Relaxed structures from a DFT study of Hf on Al's site near the interface of amorphous HfO2 on amorphous Al2O3

They can include metastable forms and reference structures, such as a clean host or a free molecule. Learned potentials proposed many of the starting structures, and made any amorphous part.

A periodic cell (Al51Hf41O158, charge +1), relaxed in HSE06:
250
Lattice="11 0 0 0 11 0 0 0 23.3476" pbc="T T T"
Al 3.333 7.146 0.045
O 7.258 7.584 0.003
O 0.77 4.513 0.166
Hf 0.054 6.54 0.284
Hf 1.265 9.501 0.339
Hf 4.724 2.225 0.428
O 2.476 0.17 0.543
O 9.683 3.117 0.548
O 3.726 5.439 0.576
Hf 8.218 1.847 0.82
Hf 4.571 9.948 1.006
Hf 8.159 9.045 1.079
O 1.779 7.612 1.169
O 10.055 8.198 1.191
O 4.482 7.78 1.343
O 8.658 0.004 1.487
O 7.403 5.374 1.483
O 1.023 1.937 1.68
O 6.369 9.815 1.832
O 5.084 3.704 1.934
Hf 5.248 5.736 1.948
O 4.452 1.103 2.02
O 10.176 5.611 1.993
Hf 0.095 3.766 2.163
O 0.896 9.872 2.33
O 7.082 1.761 2.608
O 3.443 9.908 2.649
Hf 2.38 0.721 2.755
O 1.641 4.441 3.071
Hf 2.85 8.007 3.109
Hf 10.63 8.425 3.178
O 8.454 9.068 3.191
Hf 8.427 5.319 3.252
O 3.839 6.29 3.368
Hf 7.384 10.907 3.416
O 9.528 3.515 3.492
O 6.551 6.474 3.534
Hf 5.31 2.611 3.665
O 1.112 7.247 3.723
O 3.489 1.842 4.125
O 9.394 6.969 4.146
O 7.101 3.984 4.261
O 1.284 0.844 4.436
O 8.983 0.592 4.472
O 4.542 4.245 4.57
Hf 2.615 5.12 4.646
Hf 7.456 7.934 4.744
O 6.37 9.76 4.765
Hf 8.403 2.546 5.013
O 3.207 8.527 4.981
O 10.751 9.193 5.011
O 6.473 1.555 5.118
Hf 10.775 0.146 5.49
O 1.885 3.496 5.576
Hf 5.73 5.566 5.636
O 7.748 6.053 5.748
O 5.754 7.589 5.887
Hf 4.635 9.282 6.047
O 4.18 0.265 6.071
Hf 2.633 1.63 6.099
O 10.076 5.103 6.115
O 1.355 6.051 6.058
Hf 10.552 7.185 6.073
O 10.291 2.106 6.166
O 8.578 8.598 6.225
O 3.827 5.812 6.505
O 1.411 0.037 6.832
O 8.108 3.191 6.869
O 4.332 2.813 6.96
Hf 0.635 4.141 7.03
Hf 5.642 1.244 7.186
O 0.927 8.205 7.318
O 9.891 10.645 7.395
O 7.713 0.836 7.491
O 6.288 5.007 7.512
Hf 8.434 5.123 7.466
Hf 7.917 9.849 7.554
Hf 2.567 6.948 7.672
O 5.872 10.129 7.689
O 1.598 2.44 7.829
O 9.609 6.925 7.836
O 3.696 8.698 7.854
Hf 9.41 1.813 8.058
O 10.059 3.818 8.402
O 1.486 5.358 8.425
Hf 0.635 9.943 8.352
Hf 4.846 4.067 8.573
O 3.86 0.806 8.661
O 5.972 2.392 8.892
O 10.979 0.823 9.349
O 4.089 5.918 9.294
O 8.385 9.245 9.338
Hf 4.266 9.95 9.429
O 8.378 5.496 9.512
Hf 2.19 1.668 9.603
O 3.172 3.524 9.677
O 2.109 10.35 9.738
Hf 9.435 7.335 9.838
O 10.993 8.693 9.905
O 8.851 2.198 9.959
O 2.244 7.319 9.977
O 5.759 8.475 10.017
Hf 2.178 5.234 10.309
O 5.832 10.968 10.422
Hf 9.559 4.069 10.498
O 0.762 3.805 10.551
O 5.589 4.02 10.749
Hf 5.546 1.929 10.829
Hf 4.495 7.162 10.869
O 10.519 6.057 10.995
Hf 7.242 9.611 11.019
O 3.674 1.505 11.234
Hf 10.159 0.853 11.26
Hf 1.501 8.912 11.349
O 3.623 8.987 11.259
O 8.359 7.857 11.442
O 1.236 1.467 11.565
O 8.215 0.3 11.723
O 8.21 4.455 12.016
Al 6.482 4.778 12.016
O 6.11 6.523 12.019
O 10.108 2.705 12.084
O 3.215 5.947 12.052
O 10.93 10.118 12.086
Al 0.808 3.181 12.211
O 6.42 2.116 12.649
Al 2.688 1.245 12.701
Al 10.728 6.276 12.752
O 1.099 7.45 12.834
Al 7.496 7.325 12.938
O 6.902 9.092 12.954
O 0.579 4.762 13.097
O 2.085 10.475 13.131
Al 8.088 1.381 13.26
O 2.176 2.911 13.347
O 9.053 6.337 13.536
Al 2.707 6.629 13.648
O 4.165 0.722 13.672
O 9.772 0.744 13.652
O 6.54 4.64 13.815
Al 0.279 10.677 13.838
Al 8.333 4.564 13.925
O 3.498 8.213 14.022
Al 3.526 10.043 14.142
Al 5.591 1.592 14.153
O 8.587 2.835 14.261
O 7.002 0.53 14.464
O 4.341 5.96 14.643
Al 6.902 9.772 14.566
Al 1.458 4.042 14.654
O 6.775 7.318 14.725
O 0.793 1.186 14.878
Al 10.146 2.1 14.901
Al 4.949 7.618 14.982
O 5.209 9.582 15.05
Al 5.397 4.673 15.128
O 1.884 5.793 15.051
O 10.801 9.623 15.179
O 5.203 2.87 15.34
O 10.783 3.778 15.337
O 8.202 9.204 15.618
O 2.909 10.706 15.695
O 8.383 5.214 15.775
Al 8.213 7.304 15.882
Al 2.124 1.295 16.019
O 2.334 3.142 15.982
O 9.987 7.07 16.167
O 9.547 1.18 16.299
Al 10.173 5.136 16.41
Al 0.076 8.438 16.45
Al 9.329 10.386 16.367
O 4.59 7.834 16.722
Al 2.085 6.139 16.788
O 5.874 4.924 16.874
Hf 4.383 10.061 16.989
O 5.29 0.741 17.106
Al 5.483 2.433 17.079
O 1.636 7.853 17.139
O 7.21 2.805 17.337
Al 7.65 4.598 17.318
O 0.611 5.459 17.373
Al 8.455 1.594 17.589
O 7.492 7.225 17.562
O 10.415 9.679 17.607
O 2.502 1.466 17.729
O 8.084 10.883 17.747
Al 2.545 3.327 17.758
O 3.198 5.2 17.771
O 9.512 4.301 17.877
Al 5.812 7.67 17.95
O 4.375 3.156 18.33
O 2.823 9.993 18.29
Al 4.881 4.97 18.407
O 5.766 9.362 18.396
Al 2.029 8.528 18.751
O 1.198 3.555 18.935
O 7.614 5.091 19.045
Al 7.224 10.095 19.046
O 9.104 2.065 19.123
Al 0.137 5.066 19.073
O 5.298 6.553 19.164
Al 10.708 10.371 19.219
Al 2.658 0.485 19.302
Al 8.123 6.875 19.341
O 9.845 6.64 19.528
O 0.852 0.638 19.583
Al 8.82 3.827 19.565
O 0.601 8.933 19.701
O 7.933 8.696 19.817
O 1.202 6.265 19.934
O 3.071 7.923 19.99
O 6.802 0.432 20.187
Al 0.99 2.34 20.209
O 5.341 4.382 20.202
O 2.75 1.991 20.279
O 9.472 10.841 20.349
Al 3.977 3.195 20.423
O 10.303 4.149 20.528
Al 0.021 7.488 20.512
O 3.842 10.635 20.533
Al 8.316 1.341 20.568
Al 2.733 6.31 20.823
O 7.855 3.084 20.879
Al 5.698 6.011 20.945
O 7.315 6.758 21
O 3.007 4.526 21.148
Al 4.052 8.87 21.148
Al 5.36 0.239 21.269
O 5.078 2.223 21.443
O 5.75 9.31 21.512
Al 7.329 8.462 21.576
Al 6.393 3.457 21.667
O 4.35 6.933 21.72
O 0.517 2.433 21.935
Al 9.653 10.718 22.089
O 0.077 8.055 22.195
O 8.643 1.125 22.316
Al 10.383 3.872 22.371
O 6.299 5.052 22.414
O 1.957 6.345 22.442
O 8.517 9.474 22.468
O 9.46 5.545 22.686
O 3.186 8.956 22.795
O 0.192 10.966 22.846
Al 2.514 4.554 22.919
O 5.228 0.338 23.04
Al 7.727 5.877 23.108
O 2.866 2.795 23.241
Al 1.392 1.554 23.289
O 6.654 2.693 23.312

A periodic cell (Al51Hf41O158, net moment 1 μB), relaxed in HSE06:
250
Lattice="11 0 0 0 11 0 0 0 23.3476" pbc="T T T"
Al 3.352 7.134 0.088
O 0.762 4.511 0.164
Hf 0.035 6.54 0.249
Hf 4.746 2.188 0.397
Hf 1.373 9.451 0.444
O 9.705 3.097 0.57
O 2.547 0.18 0.68
O 3.717 5.437 0.655
Hf 8.249 1.823 0.831
Hf 8.134 9.032 1.069
Hf 4.451 9.953 1.102
O 1.72 7.509 1.191
O 10.083 8.24 1.186
O 4.421 7.833 1.411
O 7.355 5.361 1.547
O 8.68 10.987 1.505
O 1.021 1.938 1.717
O 6.366 9.819 1.822
O 5.143 3.651 1.853
O 10.144 5.635 2.01
O 4.523 1.182 2.076
Hf 0.08 3.77 2.154
Hf 5.093 5.641 2.205
O 1.042 9.718 2.488
O 7.149 1.78 2.646
Hf 2.473 0.801 2.836
O 1.642 4.447 3.031
Hf 2.742 8.235 3.048
O 3.632 10.094 2.978
Hf 10.613 8.307 3.181
O 8.436 9.033 3.186
Hf 8.403 5.312 3.267
O 3.698 6.499 3.412
Hf 7.374 10.885 3.385
O 9.525 3.519 3.502
Hf 5.344 2.646 3.625
O 6.518 6.488 3.59
O 1.099 7.146 3.775
O 3.506 1.99 4.159
O 4.587 4.482 4.228
O 9.351 6.957 4.19
O 7.096 3.984 4.279
O 8.973 0.566 4.481
O 1.303 0.905 4.469
Hf 2.46 5.352 4.566
Hf 7.42 7.957 4.758
O 6.361 9.786 4.775
Hf 8.401 2.525 4.999
O 10.732 9.175 4.994
O 6.451 1.58 5.128
O 3.076 8.552 5.052
Hf 10.78 0.134 5.477
O 1.886 3.627 5.569
Hf 5.674 5.621 5.627
O 7.692 6.098 5.795
O 5.692 7.632 5.884
Hf 4.555 9.334 5.987
O 4.13 0.327 6.071
Hf 2.603 1.733 6.089
O 10.274 2.102 6.147
O 10.037 5.135 6.124
O 1.285 6.122 6.111
Hf 10.493 7.238 6.103
O 8.557 8.617 6.238
O 3.771 5.822 6.461
O 1.392 0.084 6.848
O 4.345 2.89 6.899
O 8.1 3.204 6.859
Hf 0.625 4.206 7.024
Hf 5.63 1.281 7.145
O 0.886 8.247 7.347
O 9.873 10.662 7.387
O 7.697 0.859 7.483
O 6.253 5.037 7.511
Hf 8.396 5.134 7.467
Hf 2.546 6.999 7.649
Hf 7.879 9.875 7.551
O 5.834 10.174 7.673
O 1.592 2.499 7.82
O 3.671 8.741 7.845
O 9.567 6.945 7.857
Hf 9.398 1.835 8.037
O 10.05 3.832 8.399
O 1.474 5.407 8.435
Hf 0.621 9.986 8.355
Hf 4.827 4.095 8.557
O 3.843 0.862 8.667
O 5.951 2.421 8.867
O 10.976 0.859 9.344
O 4.074 5.949 9.28
O 8.371 9.271 9.334
Hf 4.257 9.989 9.403
O 8.366 5.501 9.522
Hf 2.171 1.705 9.599
O 3.165 3.552 9.679
O 2.103 10.379 9.742
Hf 9.436 7.354 9.843
O 10.983 8.717 9.915
O 8.838 2.206 9.951
O 2.246 7.353 9.993
O 5.75 8.497 9.998
Hf 2.166 5.259 10.306
O 5.829 10.991 10.411
O 0.766 3.802 10.541
Hf 9.552 4.074 10.483
O 5.584 4.038 10.74
Hf 5.526 1.952 10.804
Hf 4.481 7.192 10.855
O 10.527 6.064 10.986
Hf 7.227 9.624 11.01
O 3.658 1.529 11.234
Hf 10.152 0.862 11.253
Hf 1.504 8.931 11.347
O 3.629 9.022 11.255
O 8.352 7.87 11.437
O 1.225 1.468 11.567
O 8.214 0.302 11.716
O 8.206 4.463 12.009
Al 6.479 4.797 12.002
O 3.217 5.955 12.043
O 6.102 6.54 12.008
O 10.103 2.713 12.076
O 10.922 10.126 12.085
Al 0.804 3.186 12.204
O 6.41 2.108 12.627
Al 2.677 1.24 12.697
Al 10.73 6.28 12.746
O 1.099 7.454 12.834
Al 7.492 7.333 12.929
O 6.898 9.098 12.947
O 0.583 4.766 13.087
O 2.08 10.466 13.124
Al 8.08 1.381 13.248
O 2.169 2.907 13.343
O 9.053 6.343 13.526
O 9.768 0.745 13.643
Al 2.703 6.621 13.641
O 4.154 0.712 13.664
O 6.537 4.641 13.799
Al 0.27 10.668 13.834
Al 8.33 4.562 13.911
O 3.5 8.202 14.011
Al 5.584 1.581 14.13
Al 3.525 10.031 14.133
O 8.58 2.831 14.252
O 6.997 0.525 14.449
O 4.343 5.95 14.633
Al 6.905 9.769 14.562
Al 1.461 4.025 14.652
O 6.778 7.312 14.713
O 0.792 1.167 14.874
Al 10.14 2.088 14.893
O 1.888 5.775 15.045
Al 4.953 7.607 14.968
O 5.211 9.569 15.036
Al 5.398 4.661 15.117
O 10.804 9.605 15.174
O 5.206 2.857 15.318
O 10.784 3.763 15.316
O 8.206 9.194 15.611
O 2.911 10.677 15.69
O 8.387 5.205 15.759
Al 8.219 7.287 15.871
Al 2.124 1.265 16.018
O 2.328 3.111 15.977
O 9.995 7.055 16.163
O 9.545 1.16 16.287
Al 10.173 5.11 16.403
Al 9.334 10.368 16.375
Al 0.086 8.423 16.45
O 4.598 7.821 16.708
Al 2.085 6.107 16.784
O 5.887 4.903 16.854
Hf 4.396 10.034 16.984
O 5.311 0.709 17.069
Al 5.494 2.402 17.052
O 1.645 7.823 17.135
O 7.217 2.771 17.32
Al 7.659 4.559 17.301
O 0.613 5.42 17.364
O 7.495 7.208 17.548
Al 8.47 1.573 17.593
O 10.435 9.669 17.605
O 2.521 1.429 17.723
O 3.202 5.163 17.749
O 8.098 10.861 17.75
Al 2.566 3.29 17.754
O 9.507 4.234 17.837
Al 5.812 7.637 17.943
O 4.392 3.124 18.284
O 2.842 9.96 18.284
Al 4.885 4.928 18.389
O 5.793 9.332 18.386
Al 2.058 8.491 18.75
O 1.217 3.515 18.934
O 7.63 5.055 19.022
O 9.141 2.022 19.119
Al 0.165 5.027 19.072
O 5.28 6.512 19.134
Al 7.247 10.063 19.055
Al 10.739 10.338 19.232
Al 2.692 0.454 19.307
Al 8.146 6.853 19.306
Al 8.837 3.791 19.548
O 9.869 6.576 19.456
O 0.891 0.603 19.588
O 0.621 8.886 19.684
O 8.041 8.696 19.795
O 1.232 6.224 19.925
O 3.102 7.888 19.983
O 6.849 0.399 20.208
Al 1.014 2.306 20.222
O 5.337 4.348 20.179
O 2.776 1.971 20.273
O 9.548 10.826 20.395
Al 3.985 3.179 20.468
O 10.317 4.122 20.516
Al 0.017 7.433 20.462
O 3.875 10.607 20.519
Al 8.376 1.296 20.585
Al 2.755 6.29 20.844
O 7.88 3.035 20.855
Al 5.717 5.981 20.925
O 7.29 6.775 20.902
Al 4.084 8.829 21.15
O 3.021 4.503 21.188
Al 5.395 0.173 21.286
O 5.1 2.196 21.45
O 5.797 9.275 21.446
Al 7.387 8.438 21.555
Al 6.431 3.414 21.654
O 4.377 6.895 21.73
O 0.535 2.414 21.947
O 10.972 7.945 22.133
Al 9.74 10.699 22.141
O 8.735 1.125 22.333
Al 10.384 3.846 22.372
O 6.357 5.014 22.362
O 1.982 6.339 22.452
O 8.521 9.506 22.476
O 9.421 5.464 22.705
O 3.183 8.923 22.749
O 0.288 10.96 22.914
Al 2.522 4.551 22.962
O 5.188 0.277 23.05
Al 7.711 5.809 23.196
Al 1.394 1.524 23.337
O 6.692 2.635 23.29
O 2.873 2.78 23.262
O 7.334 7.545 23.299

A periodic cell (Al103Hf81O316, charge +1), relaxed in HSE06:
500
Lattice="11 11 0 -11 11 0 0 0 23.3476" pbc="T T T"
Al 3.329 7.154 0.033
O 7.276 7.599 0.007
Al 3.321 18.162 0.034
O 0.776 4.521 0.169
O 0.763 15.513 0.153
Hf 0.053 17.545 0.242
Hf 0.055 6.55 0.289
Hf 1.233 9.515 0.341
Hf 1.228 20.503 0.349
Hf -6.28 13.264 0.433
Hf 4.714 13.252 0.437
O -1.29 3.108 0.544
O 2.429 11.187 0.514
O -1.336 14.072 0.524
O 3.769 16.461 0.545
O 3.728 5.44 0.562
O -3.878 7.234 0.625
O -8.54 11.167 0.556
Hf -2.802 12.792 0.797
Hf 8.197 12.895 0.83
Hf -6.476 9.99 0.993
Hf 4.574 9.953 0.988
Hf -2.939 8.92 1.089
Hf 8.173 9.068 1.079
O 1.769 7.617 1.166
O -0.966 8.2 1.181
O 1.76 18.613 1.164
O -0.914 19.229 1.164
O -6.569 7.83 1.342
O 4.48 7.777 1.336
O -2.383 10.948 1.478
O 8.634 11.037 1.485
O -3.603 16.392 1.482
O -3.519 4.949 1.589
O 1.029 1.946 1.681
O 1.01 12.945 1.689
O -4.672 9.823 1.808
O 6.366 9.812 1.825
Hf -5.638 5.801 1.86
Hf 5.247 5.751 1.943
O 5.067 14.731 1.944
O -0.814 5.615 2.026
O -6.571 12.132 2.015
O 4.429 12.108 2.006
O -5.917 14.722 1.954
O -0.826 16.63 1.98
Hf 0.094 3.768 2.174
Hf 0.084 14.777 2.151
O 0.883 9.874 2.338
O 0.88 20.878 2.34
O 3.426 9.911 2.613
O -3.923 12.748 2.602
O 7.064 12.764 2.619
O -7.566 9.925 2.663
Hf -8.631 11.725 2.764
Hf 2.369 11.721 2.752
O 1.645 4.431 3.086
Hf 2.849 8.008 3.095
O 1.632 15.429 3.066
Hf 2.905 18.986 3.077
Hf -0.379 8.411 3.169
O -2.563 9.034 3.178
O 8.466 9.058 3.179
Hf -2.579 16.315 3.245
Hf -0.329 19.369 3.164
Hf -2.557 5.262 3.331
O 3.908 17.267 3.324
O 3.837 6.287 3.365
Hf -3.6 10.887 3.378
Hf 7.384 10.907 3.41
O -1.451 3.475 3.538
O -4.388 6.454 3.488
O -1.471 14.523 3.492
O -4.451 17.469 3.545
O 1.121 7.25 3.722
Hf -5.691 13.611 3.678
Hf 5.306 13.63 3.661
O 1.172 18.206 3.699
O -7.508 12.836 4.142
O 3.495 12.823 4.126
O -1.583 6.971 4.183
O -1.598 17.954 4.151
O -3.904 3.96 4.341
O -3.894 14.982 4.26
O 1.282 11.847 4.441
O -2.021 11.59 4.471
O 8.98 11.564 4.486
O -9.723 11.851 4.45
O -6.459 15.241 4.595
O 4.525 15.225 4.603
Hf 2.621 16.143 4.619
Hf 2.617 5.126 4.655
Hf -3.534 7.923 4.745
Hf 7.463 7.932 4.74
O -4.63 9.751 4.736
O 6.371 9.75 4.754
O -7.767 8.509 4.958
O 3.221 8.553 4.957
O -0.259 9.192 5.006
Hf -2.599 13.542 5.019
O -0.225 20.159 4.992
O 6.471 12.536 5.132
O -4.531 12.575 5.144
Hf 8.402 13.51 5.056
Hf -0.226 11.139 5.493
Hf 10.779 11.114 5.492
O 1.899 3.497 5.597
Hf -5.273 5.544 5.638
O 1.905 14.508 5.572
O -3.246 6.037 5.746
Hf -5.272 16.57 5.652
O -3.252 17.054 5.766
O -5.241 7.572 5.857
O 5.771 7.596 5.902
Hf -6.351 9.275 6.025
Hf 4.64 9.28 6.046
O 1.342 17.051 6.045
O -0.926 5.094 6.135
O 1.344 6.05 6.065
Hf -0.457 7.184 6.083
O -6.813 11.259 6.08
O 4.181 11.261 6.088
Hf -8.365 12.62 6.111
Hf 2.637 12.63 6.094
O -0.933 16.095 6.129
Hf -0.465 18.177 6.085
O -0.711 2.077 6.182
O -2.435 8.601 6.239
O 8.594 8.598 6.217
O -0.709 13.101 6.175
O 3.821 5.859 6.484
O 3.823 16.833 6.48
O -9.583 11.02 6.834
O 1.411 11.032 6.835
O -2.883 3.178 6.908
O -2.891 14.181 6.881
Hf 0.643 4.134 7.044
O -6.657 13.809 6.998
O 4.342 13.805 6.98
Hf 0.639 15.129 7.016
Hf -5.35 12.237 7.197
Hf 5.652 12.235 7.188
O 0.928 8.208 7.321
O 0.916 19.198 7.32
O -1.104 10.64 7.406
O 9.903 10.622 7.406
O -4.713 5.003 7.515
Hf -2.565 5.116 7.482
O -3.28 11.828 7.52
O 7.731 11.821 7.49
O -4.719 15.997 7.524
Hf -2.569 16.111 7.48
Hf -3.076 9.841 7.588
Hf 7.926 9.834 7.56
Hf 2.56 6.953 7.676
O -5.117 10.113 7.682
O 5.883 10.122 7.694
Hf 2.56 17.947 7.656
O 1.601 2.425 7.845
O -7.297 8.689 7.836
O 1.603 13.43 7.83
O -1.405 17.92 7.849
O -1.397 6.929 7.856
O 3.7 8.695 7.855
Hf -1.575 1.797 8.079
Hf -1.581 12.809 8.073
O -0.927 3.808 8.418
O 1.505 5.345 8.431
Hf 0.637 9.943 8.362
O -0.936 14.809 8.415
O 1.499 16.336 8.402
Hf 0.646 20.932 8.363
Hf -6.123 15.036 8.623
Hf 4.863 15.046 8.592
O -7.132 11.785 8.664
O 3.871 11.795 8.681
O -5.01 13.36 8.93
O 5.99 13.372 8.905
O 4.118 5.895 9.322
O 8.387 9.23 9.346
O 4.105 16.904 9.29
O -0.006 0.806 9.363
O -2.613 9.243 9.378
Hf -6.722 9.923 9.419
Hf 4.274 9.938 9.435
O -0.015 11.817 9.367
O -2.616 5.488 9.528
O -2.621 16.481 9.529
Hf -8.784 12.649 9.615
Hf 2.197 12.662 9.611
O 3.182 3.51 9.69
O -8.877 10.337 9.743
O 2.115 10.34 9.746
O 3.181 14.513 9.678
Hf -1.576 7.334 9.866
O -0.001 8.677 9.912
Hf -1.562 18.325 9.85
O 2.224 18.308 9.93
O -0.009 19.688 9.918
O -2.133 2.184 9.977
O 2.261 7.308 9.972
O -5.219 8.46 10.016
O 5.771 8.461 10.026
O -2.133 13.186 9.987
Hf 2.202 5.226 10.315
Hf 2.183 16.232 10.29
O -5.161 10.945 10.424
O 5.844 10.951 10.436
Hf -1.419 4.056 10.512
Hf -1.431 15.064 10.518
O 0.78 3.807 10.571
O 0.772 14.802 10.559
Hf 5.557 12.91 10.842
O -5.395 14.987 10.788
O 5.606 15.002 10.76
Hf -6.474 7.136 10.862
Hf 4.512 7.152 10.884
Hf -5.412 12.895 10.877
O -0.488 6.056 11.015
Hf 7.254 9.6 11.032
O -0.481 17.046 11.008
Hf -3.765 9.603 11.069
O -7.372 8.952 11.233
O 3.681 12.499 11.242
Hf -0.808 0.832 11.281
O 3.631 8.976 11.264
Hf -0.836 11.863 11.287
O -7.294 12.496 11.253
Hf 1.517 19.88 11.348
Hf 1.507 8.907 11.356
O -2.636 7.871 11.496
O -2.634 18.845 11.455
O 1.274 1.45 11.577
O 1.248 12.467 11.58
O 8.249 11.273 11.738
O -2.786 11.291 11.759
O -2.761 4.436 12.025
Al -4.489 4.756 12.023
O -4.867 6.498 12.007
O 6.121 6.503 12.041
O -2.782 15.44 12.045
O 3.203 16.954 12.006
O -0.859 2.688 12.091
O 3.223 5.941 12.064
O -0.059 10.118 12.092
O -0.862 13.716 12.115
Al -4.509 15.758 12.054
O -0.02 21.11 12.106
Al 0.841 3.165 12.223
Al 0.84 14.192 12.226
Al -8.275 12.211 12.729
Al 2.7 12.24 12.715
O -4.558 13.092 12.706
O 6.445 13.086 12.652
Al -0.269 6.267 12.77
O 1.105 7.444 12.838
Al -0.26 17.269 12.765
O 1.108 18.443 12.829
Al -3.532 7.323 12.97
O -4.178 9.09 13
O 6.909 9.077 12.964
Al -3.492 18.311 12.953
O 0.592 4.752 13.11
O 2.099 10.456 13.135
O 0.623 15.776 13.109
O -8.888 10.479 13.227
Al -2.913 12.333 13.322
Al 8.117 12.361 13.273
O 2.198 2.893 13.368
O 2.212 13.919 13.354
O -1.936 17.328 13.549
O -1.947 6.328 13.561
Al 2.732 17.604 13.629
Al 2.713 6.628 13.656
O -6.776 11.664 13.67
O -1.213 11.733 13.668
O 4.186 11.698 13.664
O 9.81 11.735 13.664
O -4.428 4.611 13.817
Al 0.299 10.666 13.847
Al -2.645 4.545 13.94
O -4.454 15.614 13.852
Al 0.317 21.671 13.871
O -7.491 8.205 14.01
O 3.52 8.201 14.028
Al -2.655 15.545 13.959
Al 3.543 10.031 14.15
Al -5.396 12.566 14.202
Al 5.613 12.561 14.158
O -2.386 2.816 14.265
Al -7.447 10.028 14.269
O -2.401 13.812 14.293
O -4.01 11.477 14.526
O 7.029 11.507 14.471
O 4.364 16.887 14.467
Al 6.915 9.751 14.58
Al 1.464 4.054 14.666
O 4.348 5.94 14.664
O -4.267 7.3 14.735
O 6.788 7.311 14.74
Al -4.187 9.709 14.663
Al 1.507 15.065 14.678
O 0.817 1.189 14.922
Al -0.829 2.093 14.921
O 0.833 12.187 14.853
Al -0.811 13.108 14.894
Al -6.126 7.545 15.019
Al 4.959 7.601 15.003
O 1.879 5.816 15.057
O 5.222 9.577 15.066
Al 5.386 15.637 15.093
O 1.951 16.806 15.073
O -0.198 9.622 15.191
Al -5.604 15.646 15.164
O -0.188 20.624 15.207
O -5.843 9.501 15.297
O 5.215 13.841 15.326
O -0.181 14.788 15.333
O -0.212 3.784 15.358
O -5.789 13.832 15.402
O -2.792 9.167 15.609
O 8.214 9.195 15.637
O 2.925 10.708 15.697
O -2.617 5.19 15.784
O -7.952 10.805 15.788
O -2.584 16.208 15.792
Al -2.817 7.289 15.877
Al -2.768 18.294 15.896
O 2.358 3.193 15.988
Al -8.838 12.334 16.043
Al 2.145 12.3 16.024
O 2.37 14.137 15.991
O -1.042 7.064 16.2
O -0.999 18.067 16.177
Al -1.69 10.4 16.336
O -1.377 12.195 16.305
O 9.56 12.181 16.316
Al -0.833 5.148 16.425
Al 9.337 10.387 16.383
Al -0.758 16.154 16.423
Al 0.035 8.445 16.479
Al 0.083 19.434 16.481
O -6.688 7.328 16.683
O 4.595 7.835 16.736
Al 2.081 6.166 16.793
Al 2.262 17.22 16.81
O 5.83 15.826 16.871
O -5.111 15.958 16.89
Hf 4.399 10.086 17.001
Al -6.665 10.293 16.996
O 1.609 7.871 17.148
O 5.3 11.768 17.101
Al 5.505 13.47 17.089
O 1.64 18.896 17.149
Al -5.518 13.385 17.153
Al -3.379 4.63 17.329
O -5.725 11.72 17.339
Al -3.333 15.619 17.332
O 0.621 5.458 17.377
O -3.781 13.83 17.351
O 7.242 13.818 17.356
O 0.706 16.494 17.351
O -3.656 7.152 17.478
Al -2.513 12.633 17.545
O -0.642 9.693 17.615
O -2.997 10.952 17.596
Al 8.477 12.604 17.61
O -3.493 18.216 17.574
O -0.6 20.674 17.63
O -8.531 12.547 17.746
O 2.503 12.466 17.739
Al 2.532 3.38 17.77
O 3.194 5.244 17.795
Al -5.395 7.609 17.815
O 8.089 10.898 17.758
Al 2.541 14.333 17.777
O -1.481 4.369 17.929
O -1.426 15.302 17.892
O 3.191 16.128 17.866
Al 5.83 7.682 17.953
O -5.478 9.328 18.025
O -8.042 10.059 18.204
O 2.829 10.002 18.293
Al 4.888 5.001 18.41
O 5.784 9.374 18.393
O 4.403 14.122 18.402
O -6.631 14.203 18.352
Al 4.888 15.954 18.45
Al -4.128 10.232 18.694
Al 2.13 19.636 18.685
Al 2.017 8.549 18.753
O 1.171 14.529 18.925
O 1.185 3.569 18.966
Al 0.163 16.068 19.038
O -1.874 2.099 19.138
Al 0.115 5.048 19.068
O -3.429 5.122 19.062
Al 7.237 10.106 19.057
O -1.889 13.006 19.119
O -3.339 16.081 19.064
O -5.704 6.56 19.169
O 5.319 6.575 19.175
Al -0.329 10.372 19.23
Al -8.292 11.503 19.244
Al -0.267 21.372 19.229
Al -3.002 6.951 19.257
Al 2.636 11.491 19.311
Al -2.854 17.875 19.357
O -1.279 6.803 19.518
O -3.338 8.842 19.494
O -1.13 17.671 19.508
Al -2.207 3.867 19.586
O -10.109 11.627 19.569
O 0.819 11.639 19.582
Al -2.153 14.784 19.569
O 0.597 8.953 19.702
O 0.68 19.959 19.672
O 7.937 8.703 19.826
O 1.128 6.277 19.943
O -7.926 7.929 19.96
O 3.055 7.918 19.984
O 1.205 17.228 19.957
O -4.296 11.416 20.084
Al 1.035 2.309 20.2
O 6.809 11.437 20.198
Al 0.958 13.34 20.215
O -5.635 15.404 20.206
O -8.215 12.999 20.266
O 2.72 12.989 20.3
O 5.337 15.418 20.265
O -1.571 10.752 20.39
O 9.492 10.863 20.352
Al -7.006 14.221 20.395
Al 3.966 14.189 20.409
Al -0.041 7.517 20.5
O -7.211 10.65 20.541
O 3.839 10.635 20.532
Al -2.734 12.25 20.53
O -0.686 15.123 20.533
Al 0.076 18.509 20.464
O -0.745 4.236 20.551
Al 8.317 12.364 20.57
Al 2.689 6.318 20.806
Al 2.745 17.305 20.804
O -3.136 14.021 20.87
O 7.826 14.091 20.865
Al 5.699 6.028 20.954
Al -5.27 6.076 20.973
O -3.738 6.972 20.984
O -3.675 17.765 21.012
O 3.005 4.544 21.125
Al -7.01 8.898 21.145
Al 4.047 8.869 21.148
O 3.001 15.521 21.15
Al -3.747 8.707 21.202
Al -5.704 11.296 21.253
Al 5.352 11.258 21.269
O -5.915 13.245 21.428
O 5.066 13.226 21.433
O 5.746 9.315 21.523
O -5.325 9.373 21.52
Al 7.334 8.476 21.581
Al 6.368 14.489 21.647
O 4.342 6.946 21.717
O -6.66 6.961 21.721
Al -4.586 14.461 21.659
O 0.523 2.448 21.91
O 0.495 13.403 21.948
Al -1.455 10.591 22.134
Al 9.646 10.752 22.093
O 0.05 8.055 22.192
O 0.081 19.06 22.161
O -2.518 11.979 22.305
O 8.638 12.157 22.321
Al -0.604 3.882 22.368
O -4.602 5.096 22.406
O 1.949 6.353 22.437
O -2.618 9.284 22.439
Al -0.625 14.86 22.368
O -4.693 16.057 22.415
O 1.96 17.348 22.438
O 8.517 9.501 22.466
O -1.544 5.539 22.736
O -1.548 16.533 22.682
O -7.859 8.971 22.787
O 3.178 8.964 22.793
Al 2.512 4.562 22.903
O 0.075 10.908 22.882
O -10.816 10.993 22.853
Al 2.525 15.573 22.916
O -5.812 11.381 23.031
O 5.216 11.356 23.039
Al -3.271 16.889 23.105
O -8.141 13.802 23.225
Al 1.384 1.56 23.287
Al -3.217 5.712 23.337
Al 1.388 12.587 23.301
O -4.348 13.711 23.318
O 6.634 13.711 23.291
O 2.854 13.814 23.255
